Crystal  Case  Theory  Remark  Adsorption energy for molecular (undissociated) adsorption, negative if favourable [eV]
hydroxylated monoclinic ZrO2(-111) with 4.5 bridging OH nm⁻²  tricarbonyl(trimethylenemethane)ruthenium adsorbed on a full inhibitor layer of (dimethylamino)trimethylsilane (bound by SiMe3(NMe2) + H* → SiC3H9* + C2H7N; 3.0 per nm²), surface cell area 1.33 nm²  ωB97M-V//r2SCAN+rVV10  not checked against measurements  -0.50
bare (110) face of tungsten  pentakis(dimethylamido)tantalum adsorbed on a full inhibitor layer of aniline (bound by aniline → C6H6N* + ½ H2; 2.0 per nm²), less one molecule per cell,, surface cell area 1.48 nm²  r2SCAN+rVV10  not checked against measurements  -1.26
TiN (100), bare  tricarbonyl(2,3-dimethylbutadiene)ruthenium adsorbed on a full inhibitor layer of trimethoxy(propyl)silane (bound by Si(nPr)(OMe)3 → SiC5H13O2* + CH3O*; 1.7 per nm²), surface cell area 1.78 nm²  rev-vdW-DF2//r2SCAN+rVV10  not checked against measurements; its electronic state is in doubt  -0.49
non-crystalline Al2O3 with an areal fluorine density of 7.2 atoms nm⁻²  MoF6 adsorbed, surface cell area 1.11 nm²  r2SCAN+rVV10  not checked against measurements; a lower, reacted state exists; includes a rearrangement of the surface; one patch of a glass that a learned potential made; the slab has a lower form  -2.21
a-Si3N4 with 4.3 NH2/nm² and 4.3 NH/nm²  tricarbonyl(cycloheptatriene)molybdenum adsorbed, surface cell area 1.16 nm²  rev-vdW-DF2//r2SCAN+rVV10  not checked against measurements; one patch of a glass that a learned potential made; the slab has a lower form  -0.79
amorphous HfO2 with 6.7 OH/nm²  MoCl5 adsorbed on a full inhibitor layer of (dimethylamino)trimethylsilane (bound by SiMe3(NMe2) + H* → SiC3H9* + C2H7N; 2.5 per nm²), less one molecule per cell,, surface cell area 1.19 nm²  rev-vdW-DF2//r2SCAN+rVV10  not checked against measurements; includes a rearrangement of the surface; one patch of a glass that a learned potential made  -1.82
bare (111) face of copper  tricarbonyl(trimethylenemethane)ruthenium adsorbed on a full inhibitor layer of 1-hexyne (bound by BuCCH → C6H9* + ½ H2; 6.1 per nm²), surface cell area 1.48 nm²  rev-vdW-DF2//r2SCAN+rVV10  not checked against measurements  -0.24
bare (0001) face of cobalt  HfCl4 adsorbed on a full inhibitor layer of aniline (bound by aniline → C6H6N* + ½ H2; 2.0 per nm²), less one molecule per cell,, surface cell area 1.47 nm²  r2SCAN+rVV10  not checked against measurements  -2.54
bare (0001) face of ruthenium  MoCl5 adsorbed on a full inhibitor layer of acetic acid (bound by AcOH → C2H3O2* + ½ H2; 7.6 per nm²), surface cell area 1.57 nm²  optB88-vdW//r2SCAN+rVV10  not checked against measurements; the adsorbed precursor is ionized, so this holds only at about one per cell  -1.56
bare (110) face of molybdenum  HfCl4 adsorbed on a full inhibitor layer of bis(dimethylamino)dimethylsilane (bound by SiMe2(NMe2)2 → SiC6H17N2* + ½ H2; 2.0 per nm²), surface cell area 1.54 nm²  optB88-vdW//r2SCAN+rVV10  not checked against measurements; it binds more strongly between the inhibitors  -0.64
amorphous SiO2 with 4.1 OH/nm²  MoCl5 adsorbed on a full inhibitor layer of 1,3-dimethylimidazol-2-ylidene (bound by IMe + H* → C5H9N2*; 0.7 per nm²), surface cell area 1.45 nm²  HSE06-D3(BJ)//r2SCAN+rVV10  not checked against measurements; includes a rearrangement of the surface; one patch of a glass that a learned potential made; the slab has a lower form  -2.28
wz-CoO(0001) with 5.7 bridging OH nm⁻², as a model of the native oxide on cobalt  tetrakis(dimethylamido)hafnium adsorbed on a full inhibitor layer of butanethiol (bound by BuSH + OH* → C4H9S* + H2O; 5.7 per nm²), surface cell area 1.40 nm²  optB88-vdW//r2SCAN+rVV10  not checked against measurements; this method nearly closes the oxide's gap  -0.78
Cu2O(100) with 5.6×10¹⁴ cm⁻² bridging OH (copper native oxide model)  bis(cyclopentadienyl)dihydridomolybdenum adsorbed, surface cell area 1.43 nm²  rev-vdW-DF2//r2SCAN+rVV10  not checked against measurements  -0.86
model native oxide of Mo: a-MoO3, 4.1 OH nm⁻²  trichloro(cyclopentadienyl)hafnium adsorbed, surface cell area 1.46 nm²  rev-vdW-DF2//r2SCAN+rVV10  not checked against measurements; one patch of a glass that a learned potential made  -0.95
bare (111) face of platinum  MoCl5 adsorbed on a full inhibitor layer of acetylacetone (enol) (bound by Hacac → C5H7O2* + ½ H2; 2.4 per nm²), surface cell area 1.67 nm²  optB88-vdW//r2SCAN+rVV10  not checked against measurements  -0.91